[DFT-PBEsol] α-cristobalite SiO2(101) surface with 4.9 single silanol groups per nm², band of the rock of CH3 bonded to Si (mixed with the antisymmetric Si-C stretch of CH3 bonded to Si; the 3rd highest in wavenumber of 3 such; 2 modes per cell) at the reacting site before the step O-SiMe3* + AlMe2(OiPr) → O-AlMe(OiPr)* + SiMe4 (earlier: SiMe3(NMe2) binds at O-H and loses NMe2 as HNMe2), 1.6 nm² supercell (remark: not checked against measurements): out-of-plane IR intensity per cell = 0.0 km/mol